Calculated properties

With r2SCAN with semicore states, we obtain for a Zn atom (bonded to 4 O at 1.93 to 2.00 Å) in a-InGaZnO₄ cooled at a rate of 270 × 10¹² K/s (pristine, quenched model 8) (remark: such values missed their lab check; a learned potential made the glass) a ⁶⁷Zn quadrupole coupling C_Q (eQV_zz/h) of 34.2 MHz.